First-principles data

r2SCAN meta-GGA run on orthorhombic Ag₇Au₅ (No. 25) finished: volume per atom = 17.4 Å^3/atom